DFT results

When rhombohedral Y₂SbS (No. 166) is calculated with r²SCAN+rVV10, the average Bader volume of Y is 16.1 Å³, the average Bader volume of Sb is 39.0 Å³ and the average Bader volume of S is 29.0 Å³.